Q: What does r²SCAN give for SrAu5Zn (I-4m2) (at 5 GPa) (remark: doubtful)?
A: The electronic DOS in a window of about ±0.2 eV centered on the Fermi energy is 0.363 states/eV per atom.

Task: estimate the HSE result for trigonal Fe₂Si (diiron silicide) (P-3m1) (+1.6% uniaxial strain parallel to [0001]).
Answer: net magnetization 1.49 Bohr magnetons per atom

Task: estimate the r²SCAN result for V2MoO6 (P-31m) (remark: doubtful).
Answer: maximum site-projected spin moment 1.267 Bohr magnetons

Task: estimate the HSE12s+SOC result for tetragonal PdTl₆ (P4/mmm) (at the lattice parameters of PdIn₆).
Answer: theoretical bandgap energy 0.00 eV